PBEsol gives a neutral Al vacancy in B2 CoAl (Pm-3m) (32-atom cell, Al-rich) a defect formation enthalpy ΔH<sub>f</sub> of 3.41 eV. BLYP predicts that neutral interstitial copper (Cu<sub>i</sub>) in InCuSSe (R3m, #160) (28-site supercell, all Δμ = 0 relative to the elemental phases) (remark: doubtful: it includes the strain energy of another functional's geometry) has a defect formation enthalpy ΔH<sub>f</sub> of 1.59 eV.